## S substituting for one Si atom in the outermost layer of the Mo/Si-terminated tetragonal MoSi2(110) surface, optimized geometry has S off its nominal site
r2SCAN+rVV10 on rescaled rev-vdW-DF2 geometries results
remark: the same calculation in rev-vdW-DF2 missed its lab check on pure metals
substitution energy (S taken from gaseous H2S minus H2, Si returned to solid Si): -0.97 eV
segregation energy (from the like site 4.5 Å deep, negative if this site is favored): -2.32 eV

## Ti5Si3(0001) slab with one Pt atom substituted at the Ti site 1.1 Å below its Si/Ti-terminated surface
r2SCAN+rVV10 on rescaled rev-vdW-DF2 geometries results
remark: the same calculation in rev-vdW-DF2 missed its lab check on pure metals; the slab may have a lower magnetic state
substitution energy (Pt taken from solid Pt, Ti returned to solid Ti): 0.07 eV
segregation energy (from the like site 3.8 Å deep, negative if this site is favored): -0.06 eV

## RuAl(110) slab with one Ag atom substituted at the Ru site 4.2 Å below its Al/Ru-terminated surface
rev-vdW-DF2 results
remark: this method missed its lab check on pure metals
substitution energy (Ag taken from solid Ag, Ru returned to solid Ru): 0.62 eV

## niobium in place of an titanium atom in amorphous Ti47N33O20, mean value over the sites sampled
RPBE on r2SCAN geometries results
remark: not checked against measurements; a learned potential made the glass
substitution energy (against bulk Nb and bulk Ti): 1.14 eV

## substitutional Nb at the Al site 4.2 Å below the Al/Ni-terminated NiAl(110) surface
rev-vdW-DF2 results
remark: this method missed its lab check on pure metals
substitution energy (Nb taken from solid Nb, Al returned to solid Al): 1.50 eV

## single Sn-for-Si substitution 0.4 Å under the terminating Sc plane of ScSi(010), axis convention c < a < b
RPBE on rescaled rev-vdW-DF2 geometries results
remark: the same calculation in rev-vdW-DF2 missed its lab check on pure metals
substitution energy (Sn taken from solid α-Sn, Si returned to solid Si): 0.48 eV

## Ta_Ni in FM Ni(111) (site depth 4.0 Å)
r2SCAN+rVV10 on rescaled rev-vdW-DF2 geometries results
remark: the same calculation in rev-vdW-DF2 missed its lab check on pure metals
substitution energy (Ta taken from solid Ta, Ni returned to ferromagnetic solid Ni): -0.51 eV

## substitutional Ag at the Ni site 3.3 Å below the Ni/Si-terminated NiSi(010) surface, indices refer to a cell with b < a < c
rev-vdW-DF2 results
remark: this method missed its lab check on pure metals
substitution energy (Ag taken from solid Ag, Ni returned to ferromagnetic solid Ni): 2.27 eV
segregation energy (from the like site 5.0 Å deep, negative if this site is favored): -0.04 eV